Computed values

compound	symmetry	case	observed	functional	remark	result
intermetallic Y10Ga3Bi3	#189	Lu_Y (next to 3 Bi, 2 Ga and 10 Y), 1 in 20	-	DFT-r2SCAN	-	lattice constant a 8.823 Å; lattice constant c 6.579 Å; mean distance from the doped site to its 15 nearest neighbours 3.642 Å; change in volume per atom -0.418 %
tetragonal AgGaS2	-	Ni_Ag, 1 in 8	-	DFT-HSE06	-	lattice constant a 5.727 Å; lattice constant c 10.42 Å; mean distance from the doped site to its 4 nearest neighbours 2.382 Å; change in volume per atom -1.885 %
Ca3Mg7Zn4	C2/m	In substituting for Mg (3-fold site), 1 in 21	-	DFT-r2SCAN	-	lattice constant a 16.84 Å; lattice constant b 4.443 Å; lattice constant c 10.61 Å; mean distance from the doped site to its 3 nearest neighbours 2.815 Å; change in volume per atom -0.264 %
Hf4MoC5	R-3m	-	-	DFT-r2SCAN	doubtful: the cell's symmetry or starting geometry may have kept it from a lower structure	lattice constant a 3.237 Å; lattice constant c 39.64 Å
infinite-layer CaCuO2	-	Ru_Cu, 1 in 8	-	DFT-r2SCAN	-	lattice constant a 3.870 Å; lattice constant c 3.165 Å; mean distance from the doped site to its 4 nearest neighbours 1.935 Å; change in volume per atom 1.949 %
Ti6NiBi2	P31m	-	-	DFT-r2SCAN	-	lattice constant a 7.341 Å; lattice constant c 3.524 Å
intermetallic HgSnBi2	#225	Ga_Sn, 1 in 8	-	DFT-r2SCAN	-	lattice constant a 7.723 Å; mean distance from the doped site to its 8 nearest neighbours 2.988 Å; change in volume per atom -0.024 %
TaWS3Se	#6	-	-	r2SCAN+D3(BJ)	-	lattice constant a 5.695 Å; lattice constant b 3.284 Å; lattice constant c 6.470 Å; density 7.757 g/cm³; mean distance to the nearest neighbour 2.438 Å; β of the conventional cell 107.2 °
intermetallic Sc3Co2Al4	#174	-	-	DFT-PBEsol	-	lattice constant a 7.227 Å; lattice constant c 3.204 Å
Ni5SiAs	P4/mmm	-	-	DFT-r2SCAN	-	lattice constant a 3.585 Å; lattice constant c 6.303 Å
zirconium aluminum silicide Zr2AlSi2	-	(100)-oriented slab, about 8 Å thick (on the ordered crystal's own axes)	-	DFT-PBEsol	-	lattice constant a 5.586 Å; lattice constant b 7.846 Å; mean distance to the nearest neighbour 2.582 Å; height between the outermost atoms 6.207 Å
Cr2GaC MAX phase	#194	-	a = 2.88, c = 12.61 Å (MAX phase)	DFT-r2SCAN	-	lattice constant a 2.847 Å; lattice constant c 12.41 Å
Mg3Ir2Ag	P4/mmm	-	-	DFT-r2SCAN	-	lattice constant a 3.181 Å; lattice constant c 9.296 Å; density 9.976 g/cm³; mean distance to the nearest neighbour 2.689 Å; shortest distance between two atoms 2.644 Å
intermetallic FePt6Cu	#123	-	-	DFT-r2SCAN	-	lattice constant a 3.886 Å; lattice constant c 7.702 Å
intermetallic ScRu3Sn2	#164	-	-	DFT-r2SCAN	-	lattice constant a 4.516 Å; lattice constant c 11.04 Å; density 9.974 g/cm³; mean distance to the nearest neighbour 2.711 Å; shortest distance between two atoms 2.680 Å
strontium titanium ruthenium oxide Sr3TiRuO7	#107	-	-	DFT-r2SCAN	-	lattice constant a 3.906 Å; lattice constant c 20.44 Å
ordered GaP0.2As0.6Sb0.2	#160	Si_As (site 1 of 3), 1 in 12	-	DFT-r2SCAN	-	lattice constant a 4.026 Å; lattice constant c 49.80 Å; mean distance from the doped site to its 4 nearest neighbours 2.375 Å; change in volume per atom -0.500 %
hexagonal PtSn	-	-	a = 4.1, c = 5.42 Å (NiAs type)	DFT-r2SCAN	-	lattice constant a 4.137 Å; lattice constant c 5.478 Å
LaYZnAl	F-43m	-	-	DFT-r2SCAN	-	lattice constant a 7.399 Å
intermetallic V2Pd3	#139	Ni_Pd (next to 4 Pd and 8 V), 1 in 15	-	DFT-r2SCAN	-	lattice constant a 2.679 Å; lattice constant c 19.37 Å; mean distance from the doped site to its 12 nearest neighbours 2.647 Å; change in volume per atom -1.209 %
Ag2CO3	P21/m	Te substituting for Ag, 1 in 12	-	DFT-PBEsol	doubtful	lattice constant a 3.225 Å; change in volume per atom 7.255 %
orthorhombic LaGaO3	Pnma	Pr substituting for La, 1 in 8	-	DFT-PBEsol	-	lattice constant a 5.497 Å; lattice constant b 7.764 Å; lattice constant c 5.489 Å; mean distance from the doped site to its 8 nearest neighbours 2.547 Å; change in volume per atom -0.245 %
wurtzite CdSe	-	Be_Cd, 25% Be	-	DFT-HSE06	-	lattice constant a 4.155 Å; lattice constant c 6.945 Å; mean distance from the doped site to its 4 nearest neighbours 2.410 Å; change in volume per atom -10.58 %
CaSnN2	I-42d	O substituting for N, 1 in 16	-	DFT-r2SCAN	-	lattice constant a 5.627 Å; lattice constant c 8.096 Å; mean distance from the doped site to its 2 nearest neighbours 2.131 Å; change in volume per atom 1.528 %